Computed values

When a sheet of VSe2 (+1% biaxial strain in its plane) is calculated with MACE-MPA-0 (machine-learned potential) (remark: not the ground state), the elastic strain energy is 1.535 meV atom⁻¹ and the mean in-plane 2D stress (positive = tensile) is 0.741 N/m.